| Formula | System | Functional | Remark | Result |
|---|---|---|---|---|
| shorted metal-ferroelectric-metal structure of Pca2_1 Hf0.5Zr0.5O2(001) with W(110) as top and bottom electrodes | 8 cation monolayers, chemically ordered alloy, epitaxially strained bcc W, ideal abrupt monodomain, nonpolar reference cubic fluorite, Nb substituted for the electrode metal in the plane next to the film at the top interface, P pointing toward the bottom, away from the top interface | LDA on r2SCAN+rVV10 geometries | the same calculation in HSE06 missed its lab check | electron barrier height for polarization directed away from the interface 0.90 eV; conduction-band offset from the electrode Fermi level (P toward the interface) 1.68 eV; p-type SBH (polarization away from the interface) 3.11 eV; p-type SBH (polarization into the interface) 2.33 eV |
| wurtzite-type Ga0.67Sc0.33N(0001) capacitor with Ir-terminated IrAl(001) electrodes at zero bias | monodomain layer 8 cation planes thick, lower-fraction cation ordered into zigzag chains, abrupt junctions, IrAl (CsCl prototype) strained to be commensurate with the layer | RPBE on r2SCAN+rVV10 geometries | the same calculation in HSE06 missed its lab check | electron barrier height for polarization directed away from the interface 1.90 eV; conduction-band offset from the electrode Fermi level (P toward the interface) 1.72 eV; p-type SBH (polarization away from the interface) 1.28 eV; p-type SBH (polarization into the interface) 1.46 eV |
| a shorted capacitor of polar (Pca21) Hf0.5Zr0.5O2 (111) between Pt(111) electrodes | 6 cation planes thick, ordered alloy, fcc Pt strained to fit the film, abrupt single-domain model, polarization counted from cubic fluorite, with La in place of all the outermost cations and 1/2 O removed for each outermost cation at its top interface, polarized toward the top interface | PBEsol on r2SCAN+rVV10 geometries | the same calculation in HSE06 missed its lab check; an electrode reconstructed | electron barrier height for polarization directed away from the interface 2.14 eV; conduction-band offset from the electrode Fermi level (P toward the interface) 2.66 eV; p-type SBH (polarization away from the interface) 1.84 eV; p-type SBH (polarization into the interface) 1.32 eV |
| short-circuited metal-insulator-metal stack (metal: Pt(111), insulator: wurtzite Al0.67Sc0.33N(0001)) | 8 cation planes, ordered alloy, rarer cation in zigzag chains, fcc Pt strained to fit, abrupt single-domain slab, top electrode terminated by an Al plane in place of its first Pt plane, P pointing toward the top interface | HSE06 band edges on the r2SCAN+rVV10 line-up | this method missed its lab check; an electrode reconstructed | electron barrier height for polarization directed away from the interface 2.11 eV; conduction-band offset from the electrode Fermi level (P toward the interface) 1.72 eV; p-type SBH (polarization away from the interface) 2.01 eV; p-type SBH (polarization into the interface) 2.40 eV |
| shorted metal-ferroelectric-metal structure of Pca2_1 HfO2(111) with Ru(0001) as top and bottom electrodes | 6 cation planes thick, hcp Ru strained to fit the film, abrupt single-domain model, polarization counted from cubic fluorite, with 1/2 O removed and 1/2 N added for each outermost cation at its top interface, polarized toward the top interface | PBEsol with a finer k-mesh on r2SCAN+rVV10 geometries | the same calculation in HSE06 missed its lab check | electron barrier height for polarization directed away from the interface 1.75 eV; conduction-band offset from the electrode Fermi level (P toward the interface) 1.67 eV; p-type SBH (polarization away from the interface) 2.60 eV; p-type SBH (polarization into the interface) 2.69 eV |
| a shorted capacitor of wurtzite Al0.67Sc0.33N (0001) between Mo(110) electrodes | 8 cation planes thick, ordered alloy with zigzag chains of the rarer cation, bcc Mo strained to fit the film, abrupt single-domain model, with Ta in place of the metal of the electrode's first plane at its top interface, polarized away from the top interface | TASK on r2SCAN+rVV10 geometries | the same calculation in HSE06 missed its lab check | electron barrier height for polarization directed away from the interface 1.03 eV; conduction-band offset from the electrode Fermi level (P toward the interface) 1.83 eV; p-type SBH (polarization away from the interface) 2.98 eV; p-type SBH (polarization into the interface) 2.18 eV |
| shorted metal-ferroelectric-metal structure of Pca2_1 Hf0.5Zr0.5O2(001) with Mo(110) as top and bottom electrodes | 8 cation planes thick, ordered alloy, bcc Mo strained to fit the film, single domain, polarization counted from cubic fluorite, with Si in place of all the outermost cations at its top interface, polarized toward the top interface | LDA on r2SCAN+rVV10 geometries | the same calculation in HSE06 missed its lab check; an interface reacted | conduction-band offset from the electrode Fermi level (P toward the interface) 0.68 eV |
| short-circuited CoAl(110)/ZrO2(001)/CoAl(110) capacitor with a ferroelectric Pca2_1 film | 8-cation-layer monodomain film, abrupt interfaces, CsCl-type CoAl electrodes strained to match, cubic fluorite as the polarization reference | LDA on r2SCAN+rVV10 geometries | the same calculation in HSE06 missed its lab check; the electrode is strained by up to 6.5%; sensitive to spin | electron barrier height for polarization directed away from the interface 0.86 eV; conduction-band offset from the electrode Fermi level (P toward the interface) 1.91 eV; p-type SBH (polarization into the interface) 1.91 eV |
| short-circuited capacitor of tetragonal P4mm PbZr0.5Ti0.5O3(001) with TiN(001) electrodes | 16 cation planes thick, ending in (Zr,Ti)O2 below and PbO above, ordered alloy, rock-salt TiN strained to fit the film, abrupt single-domain model, polarized away from the top interface | LDA on r2SCAN+rVV10 geometries | the same calculation in HSE06 missed its lab check; the electrode is strained by up to 5.5%; sensitive to spin; carriers spilled into the film in r2SCAN+rVV10, so barriers and fields reflect a pinned band edge, not the interface; electrons in the film probably pin an interface's barrier | electron barrier height for polarization directed away from the interface 0.04 eV; conduction-band offset from the electrode Fermi level (P toward the interface) -0.30 eV; p-type SBH (polarization away from the interface) 2.30 eV; p-type SBH (polarization into the interface) 2.63 eV |
| a shorted capacitor of monoclinic (P21/c) ZrO2 (001) between O-ended IrO2(100) electrodes | 8 cation planes thick, clamped to the polar phase's lattice, twofold axis a along the polar phase's long axis, rutile IrO2 strained to fit the film, single domain | r2SCAN+rVV10 | the same calculation in HSE06 missed its lab check; an electrode reconstructed | two-interface average electron barrier Φe 2.08 eV; hole injection barrier averaged over the top and bottom electrodes 2.10 eV |
| a shorted capacitor of polar (Pca21) HfO2 (001) between W(110) electrodes | 8 cation planes thick, bcc W strained to fit the film, abrupt single-domain model, polarization counted from cubic fluorite, with 1/2 O added and 1/2 H added for each outermost cation at its top interface, polarized away from the top interface | HSE06 band edges on the r2SCAN+rVV10 line-up | this method missed its lab check | electron barrier height for polarization directed away from the interface 2.48 eV; conduction-band offset from the electrode Fermi level (P toward the interface) 2.79 eV; p-type SBH (polarization away from the interface) 3.66 eV; p-type SBH (polarization into the interface) 3.35 eV |
| tetragonal PbZr0.5Ti0.5O3(001) thin film (space group P4mm) with rhodium (001) top and bottom electrodes shorted together | d = 17 cation planes, PbO termination, ordered cation distribution, fcc Rh strained onto the film lattice, single-domain state | TASK on r2SCAN+rVV10 geometries | the same calculation in HSE06 missed its lab check; the electrode is strained by up to 6.0%; an interface reacted | electron barrier height for polarization directed away from the interface 1.40 eV; conduction-band offset from the electrode Fermi level (P toward the interface) 1.46 eV; p-type SBH (polarization away from the interface) 2.00 eV; p-type SBH (polarization into the interface) 1.95 eV |
| short-circuited TiN(111)/Hf0.5Zr0.5O2(001)/TiN(111) capacitor with a polar Pca2_1 film and Ti-terminated electrodes | film 8 cation planes thick, ordered alloy, rock-salt TiN strained in-plane to the film, abrupt one-domain model, polarization measured against cubic fluorite, Ru-for-metal substitution in the electrode's first plane at the top interface, polarization toward the top interface | LDA on r2SCAN+rVV10 geometries | the same calculation in HSE06 missed its lab check | electron barrier height for polarization directed away from the interface 0.90 eV; conduction-band offset from the electrode Fermi level (P toward the interface) 2.33 eV; p-type SBH (polarization away from the interface) 3.14 eV; p-type SBH (polarization into the interface) 1.72 eV |
| short-circuited WSi2(110)/ZrO2(001)/WSi2(110) capacitor with a ferroelectric Pca2_1 film | 8 cation planes thick, tetragonal WSi2 strained to fit the film, abrupt single-domain model, polarization counted from cubic fluorite | PBEsol with a finer k-mesh on r2SCAN+rVV10 geometries | the same calculation in HSE06 missed its lab check; the electrode is strained by up to 7.2% | electron barrier height for polarization directed away from the interface 1.01 eV; conduction-band offset from the electrode Fermi level (P toward the interface) 1.97 eV; p-type SBH (polarization into the interface) 1.89 eV |
| tetragonal PbTiO3(001) thin film (space group P4mm) with copper (001) top and bottom electrodes shorted together | 16 cation planes, TiO2/PbO terminated (bottom/top), fcc Cu electrodes strained to the film, abrupt monodomain model, P pointing toward the top interface | r2SCAN+rVV10 | the same calculation in HSE06 missed its lab check; the electrode is strained by up to 8.7%; a band edge is near the Fermi level in r2SCAN+rVV10, so carriers may spill into the film | electron barrier height for polarization directed away from the interface 1.00 eV; conduction-band offset from the electrode Fermi level (P toward the interface) 0.25 eV; p-type SBH (polarization away from the interface) 1.02 eV; p-type SBH (polarization into the interface) 1.77 eV |
| short-circuited HfN(111)/ZrO2(001)/HfN(111) capacitor with a polar Pca2_1 film and Hf-terminated electrodes | tFE = 8 cation layers, B1-HfN strained to the FE lattice, abrupt monodomain model, P vs. cubic fluorite | RPBE on r2SCAN+rVV10 geometries | the same calculation in HSE06 missed its lab check; a band edge is near the Fermi level in r2SCAN+rVV10, so carriers may spill into the film; electrons in the film probably pin an interface's barrier | conduction-band offset from the electrode Fermi level (P toward the interface) 0.13 eV |
| short-circuited metal-insulator-metal stack (metal: Pt(111), insulator: wurtzite AlN(0001)) | 8 cation planes thick, fcc Pt strained to fit the film, abrupt single-domain model, with 2/3 N added for each outermost cation at its top interface, polarized toward the top interface | TASK on r2SCAN+rVV10 geometries | the same calculation in HSE06 missed its lab check; an electrode reconstructed | electron barrier height for polarization directed away from the interface 4.41 eV; conduction-band offset from the electrode Fermi level (P toward the interface) 4.15 eV; p-type SBH (polarization away from the interface) 1.59 eV; p-type SBH (polarization into the interface) 1.85 eV |
| tetragonal KNbO3(001) thin film (space group P4mm) with gold (001) top and bottom electrodes shorted together | 16 cation planes, NbO2/KO terminated (bottom/top), fcc Au electrodes strained to the film, abrupt monodomain model, P pointing toward the top interface | LDA on r2SCAN+rVV10 geometries | the same calculation in HSE06 missed its lab check; sensitive to the k-mesh; a band edge is near the Fermi level in r2SCAN+rVV10, so carriers may spill into the film | electron barrier height for polarization directed away from the interface 0.00 eV; conduction-band offset from the electrode Fermi level (P toward the interface) 1.04 eV; p-type SBH (polarization away from the interface) 1.53 eV; p-type SBH (polarization into the interface) 0.49 eV |
| a shorted capacitor of polar (Pca21) ZrO2 (001) between C-ended TaC(111) electrodes | 8 cation planes thick, rock-salt TaC strained to fit the film, abrupt single-domain model, polarization counted from cubic fluorite | RPBE on r2SCAN+rVV10 geometries | the same calculation in HSE06 missed its lab check; an electrode reconstructed | conduction-band offset from the electrode Fermi level (P toward the interface) 2.06 eV; p-type SBH (polarization into the interface) 1.94 eV |
| tetragonal PbZr0.5Ti0.5O3(001) thin film (space group P4mm) with silver (001) top and bottom electrodes shorted together | 16 cation planes thick, ending in (Zr,Ti)O2 below and PbO above, ordered alloy, fcc Ag strained to fit the film, single domain, polarized away from the top interface | r2SCAN+rVV10 | the same calculation in HSE06 missed its lab check; an interface reacted | electron barrier height for polarization directed away from the interface 1.52 eV; conduction-band offset from the electrode Fermi level (P toward the interface) 0.32 eV; p-type SBH (polarization away from the interface) 1.30 eV; p-type SBH (polarization into the interface) 2.49 eV |
| a shorted capacitor of tetragonal (P42/nmc) Hf0.5Zr0.5O2 (100) between RuAl(110) electrodes | 8 cation planes thick, ordered alloy, clamped to the polar phase's lattice, pseudocubic indices, fourfold axis in the plane along the polar phase's long axis, CsCl-type RuAl strained to fit the film, abrupt single-domain model | LDA on r2SCAN+rVV10 geometries | the same calculation in HSE06 missed its lab check | two-interface average electron barrier Φe 1.00 eV; hole injection barrier averaged over the top and bottom electrodes 3.21 eV |
| shorted metal-ferroelectric-metal structure of Pca2_1 ZrO2(001) with Ta(110) as top and bottom electrodes | film thickness 8 cation planes, BCC Ta electrodes strained to the film, sharp interfaces, single domain, cubic fluorite reference for P | TASK on r2SCAN+rVV10 geometries | the same calculation in HSE06 missed its lab check | conduction-band offset from the electrode Fermi level (P toward the interface) 1.70 eV |
| short-circuited metal-insulator-metal stack (metal: Au(001), insulator: wurtzite Al0.67Sc0.33N(0001)) | 8 cation monolayers, chemically ordered with zigzag rows of the minor cation, single-domain state, abrupt contacts to fcc Au strained onto the film | PBEsol with a finer k-mesh on r2SCAN+rVV10 geometries | the same calculation in HSE06 missed its lab check | electron barrier height for polarization directed away from the interface 1.73 eV; conduction-band offset from the electrode Fermi level (P toward the interface) 1.19 eV; p-type SBH (polarization away from the interface) 0.87 eV; p-type SBH (polarization into the interface) 1.42 eV |
| a shorted capacitor of polar (Pca21) ZrO2 (001) between Ti-ended TiN(111) electrodes | 8 cation planes thick, rock-salt TiN strained to fit the film, abrupt single-domain model, polarization counted from cubic fluorite, with 1/2 O removed and 1/2 F added for each outermost cation at its top interface, polarized toward the top interface | spin-polarized r2SCAN+rVV10 on geometries relaxed without spin | the same calculation in HSE06 missed its lab check | electron barrier height for polarization directed away from the interface 0.85 eV; conduction-band offset from the electrode Fermi level (P toward the interface) 0.69 eV; p-type SBH (polarization away from the interface) 3.59 eV; p-type SBH (polarization into the interface) 3.75 eV |
| shorted metal-ferroelectric-metal structure of Pca2_1 Hf0.5Zr0.5O2(111) with Ru(0001) as top and bottom electrodes | 6 cation planes thick, ordered alloy, hcp Ru strained to fit the film, abrupt single-domain model, polarization counted from cubic fluorite, with Mo in place of all the outermost cations and 1 O added for each outermost cation at its top interface, polarized toward the top interface | r2SCAN+rVV10 | the same calculation in HSE06 missed its lab check; rough, as the potential in the film isn't linear; the film became distorted at an interface | electron barrier height for polarization directed away from the interface 2.00 eV; conduction-band offset from the electrode Fermi level (P toward the interface) 2.34 eV; p-type SBH (polarization away from the interface) 2.67 eV; p-type SBH (polarization into the interface) 2.34 eV |
| a shorted capacitor of wurtzite Ga0.67Sc0.33N (0001) between W-ended WN(0001) electrodes | 8 cation planes thick, ordered alloy with zigzag chains of the rarer cation, NiAs-type WN strained to fit the film, single domain | HSE06 band edges on the r2SCAN+rVV10 line-up | this method missed its lab check; an interface reacted | electron barrier height for polarization directed away from the interface 1.40 eV; conduction-band offset from the electrode Fermi level (P toward the interface) 1.43 eV; p-type SBH (polarization away from the interface) 2.88 eV; p-type SBH (polarization into the interface) 2.85 eV |
| a shorted capacitor of polar (Pca21) ZrO2 (001) between W(110) electrodes | 8 cation planes thick, bcc W strained to fit the film, abrupt single-domain model, polarization counted from cubic fluorite, with 1/2 H added for each outermost cation at its top interface, polarized away from the top interface | PBEsol on r2SCAN+rVV10 geometries | the same calculation in HSE06 missed its lab check | electron barrier height for polarization directed away from the interface 1.30 eV; conduction-band offset from the electrode Fermi level (P toward the interface) 1.64 eV; p-type SBH (polarization away from the interface) 2.55 eV; p-type SBH (polarization into the interface) 2.21 eV |
| short-circuited metal-insulator-metal stack (metal: Al(111), insulator: wurtzite AlN(0001)) | 12-cation-layer film, fcc Al electrodes strained to the film's lattice, monodomain, sharp interfaces | RPBE on r2SCAN+rVV10 geometries | the same calculation in HSE06 missed its lab check; an electrode reconstructed | electron barrier height for polarization directed away from the interface 1.90 eV; conduction-band offset from the electrode Fermi level (P toward the interface) 2.00 eV; p-type SBH (polarization away from the interface) 2.45 eV; p-type SBH (polarization into the interface) 2.35 eV |
| wurtzite-type Al0.67Sc0.33N(0001) capacitor with Ti-terminated TiN(111) electrodes at zero bias | 8 cation planes thick, ordered alloy with zigzag chains of the rarer cation, rock-salt TiN strained to fit the film, abrupt single-domain model, with Hf in place of all the outermost cations at its top interface, polarized toward the top interface | RPBE on r2SCAN+rVV10 geometries | the same calculation in HSE06 missed its lab check; the electrode is strained by up to 5.6% | electron barrier height for polarization directed away from the interface 0.43 eV; conduction-band offset from the electrode Fermi level (P toward the interface) 0.79 eV; p-type SBH (polarization away from the interface) 2.48 eV; p-type SBH (polarization into the interface) 2.12 eV |
| a shorted capacitor of polar (Pca21) Hf0.5Zr0.5O2 (001) between Ta-ended TaN(111) electrodes | 8 cation planes thick, ordered alloy, rock-salt TaN strained to fit the film, abrupt single-domain model, polarization counted from cubic fluorite, with 1/2 H added for each outermost cation at its top interface, polarized away from the top interface | r2SCAN+rVV10 | the same calculation in HSE06 missed its lab check | electron barrier height for polarization directed away from the interface 0.91 eV; conduction-band offset from the electrode Fermi level (P toward the interface) 1.83 eV; p-type SBH (polarization away from the interface) 3.72 eV; p-type SBH (polarization into the interface) 2.80 eV |
| a shorted capacitor of tetragonal (P4mm) PbZr0.5Ti0.5O3 (001) between Rh-ended RhAl(001) electrodes | 16 cation planes thick, ending in (Zr,Ti)O2 below and PbO above, ordered alloy, CsCl-type RhAl strained to fit the film, abrupt single-domain model, polarized toward the top interface | PBEsol on r2SCAN+rVV10 geometries | the same calculation in HSE06 missed its lab check; the electrode is strained by up to 5.2% | electron barrier height for polarization directed away from the interface 1.28 eV; conduction-band offset from the electrode Fermi level (P toward the interface) 0.85 eV; p-type SBH (polarization away from the interface) 1.12 eV; p-type SBH (polarization into the interface) 1.55 eV |
| wurtzite Al0.67Sc0.33N(0001) grown on W(110) and capped with Al(111), under short-circuit conditions | 8 cation planes thick, ordered alloy with zigzag chains of the rarer cation, bcc W and fcc Al strained to fit the film, abrupt single-domain model, polarized toward the top interface | LDA on r2SCAN+rVV10 geometries | the same calculation in HSE06 missed its lab check | electron barrier height for polarization directed away from the interface 0.65 eV; conduction-band offset from the electrode Fermi level (P toward the interface) 0.78 eV; p-type SBH (polarization away from the interface) 2.11 eV; p-type SBH (polarization into the interface) 1.97 eV |